1. (100) D022 TiAl3 surface, 5.7 Å film: PBEsol surface energy 1.98 J/m²
2. (11-20) HgCdSTe surface (space group P3m1, #156), 8.7 Å film: r²SCAN surface energy 0.13 J/m²
3. MnWO4 (space group P2/c), (001) surface, 5.0 Å film: PW91 (remark: doubtful: it includes the strain energy of another functional's geometry) surface energy 0.61 J/m²
4. (11-20) Cd2SSe surface (space group P3m1, #156), 6.4 Å film: PBE+D3(BJ) surface energy 0.50 J/m²
5. GaAlAs2 (space group Cm), (010) surface, 8.0 Å film: PET-OMat-S (machine-learned potential) surface energy 0.63 J/m²
6. (11-20) CrMo3C2N2 surface (space group P-6m2, #187), 4.2 Å film: r²SCAN (remark: doubtful: it includes the strain energy of another functional's geometry) surface energy 2.95 J/m²
7. (001) PbSO3 surface (space group Pnma, #62), 6.8 Å film: LDA (remark: doubtful: it includes the strain energy of another functional's geometry) surface energy 0.35 J/m²
8. (11-20) ZnSnPAs surface (space group R3m, #160), 8.3 Å film: PBEsol (remark: doubtful: it includes the strain energy of another functional's geometry) surface energy 0.63 J/m²